DFT results

Compound  Symmetry  Case  Functional  Result
trigonal SnSSe  P3m1  neutral vacant S site (site 2 of 2), pure-element reservoirs, 24-atom supercell  PBE+D3(BJ)  ΔE$_f$ 1.7 eV
wurtzite CdTe  P63mc  (10-10) surface, 7.9 Å film  DFT (PBEsol)  E$_{surf}$ 0.2 J/m^2